Ru₃AsP (P3̄m1), 2 + 2 superlattice by PET-OMAD-S (machine-learned potential) => cell volume per atom 14.2 Å^3/atom
LaAuCuGa₂ (P4/nmm) by PET-OMat-S (machine-learned potential) => formation enthalpy -0.57 eV per atom